Computed values

At the DFT-PBEsol level, a neutral carbon-on-arsenic antisite defect in hexagonal Hf4InC2As (P-6m2) (supercell size: 32 atoms, reference: pure elements) shows an E_f of 3.12 eV.
According to TM, an aluminum-for-sulfur substitution in rhombohedral GaS (R-3m) (sublattice concentration 1/26) has a total spin moment per cell of 1 μB and a largest local magnetic moment (spin contribution) of 0.077 μB.
At the DFT-HSE06 level, Nb2TiVO8 (Cmmm) shows a near-Fermi-level density of states (DOS, window half-width ≈ 0.4 eV) of 0.184 states/eV per atom, a DOS spin polarization near EF of 63.87 % and a largest local magnetic moment (spin contribution) of 1.726 μB.
At the optB88-vdW level, the (010) surface of monoclinic Pb4SnSSe4 (C2/m) (4.3 Å thick layer) (remark: doubtful: it includes the strain energy of another functional's geometry) shows a surface formation energy of 0.38 J/m2.
At the TM level, tetragonal CaMg4Ge3 (P4/mmm) shows a theoretical bandgap energy of 0.00 eV.
According to DFT (LDA), Cl substituting for S in a sheet of TiSSe (1 in 12) has a theoretical energy separation between the highest filled and lowest empty states of 0.000 eV.
According to HISS, a (0001) surface slab of Ir2In3 (approx. thickness 11 Å, Ga instead of the outermost In) has a near-Fermi-level density of states (DOS, window half-width ≈ 0.2 eV) of 0.365 states/eV per atom.
According to DFT-r2SCAN, Sb substituting for Pb (site 1 of 4) in Pb4Sn2Se5Te (P3m1) (1 in 12) has a substitution energy of 1.63 eV.
At the PBEsol+DMFT level, TiFe4In (F-43m) shows a largest paramagnetic-state d-shell local moment at long times of 1.306 μB and a largest unscreened (instantaneous) d-shell local moment of 2.150 μB.
At the AM05 level, the (100) surface of tetragonal Tl2HgGeTe4 (I-42m) (4.2 Å thick layer) (remark: doubtful: it includes the strain energy of another functional's geometry) shows a surface formation energy of 0.22 J/m2.
At the rev-vdW-DF2 level, the (100) surface of β-WP2 (9.5 Å thick layer) shows a near-Fermi-level density of states (DOS, window half-width ≈ 0.2 eV) of 0.605 states/eV per atom.
According to DFT (LDA), an indium-for-hafnium substitution in cubic Hf4Co7Ge6 (Im-3m) (sublattice concentration 1/8) has a near-Fermi-level density of states (DOS, window half-width ≈ 0.4 eV) of 0.518 states/eV per atom.